KHg$_2$, film, in (110) orientation,, slab thickness of about 11 Å
functional: DFT (r2SCAN)
work function φ: 2.7 eV

C54 titanium digermanide, (100) face, 7.6 Å slab
functional: DFT-LDA
work function φ: 4.4 eV